First-principles data

Compound & Space group & Method & Result \\
\hline
F$_{6}$GaIn$_{2}$ & C2/m & r2SCAN meta-GGA & unsigned quadrupole coupling constant (QCC) of Ga 5.97 MHz; frequency of the uppermost Ga NQR line 3.33 MHz \\
BaMg$_{3}$Pd & Pm$\bar{3}$m & r2SCAN meta-GGA & interband contribution to ε$_{2}$ at 3 eV 10; interband contribution to ε$_{2}$ at 5 eV 2.7 \\
C$_{18}$H$_{14}$ClP & P$\bar{1}$ & r2SCAN+SOC & valence-band spin splitting Δ$_{v}$ 0.00 meV; linear-in-k valence-band spin-splitting parameter 0.00 eV Å; spin-orbit-induced spin splitting in the conduction band 0.00 meV; conduction-band spin-splitting coefficient α 0.00 eV Å \\
Al$_{5}$HfPd$_{2}$ & I4/mmm & r2SCAN meta-GGA & avg. Bader vol. (Hf) 17.2 Å³; avg. Bader vol. (Pd) 22.5 Å³; avg. Bader vol. (Al) 12.5 Å³ \\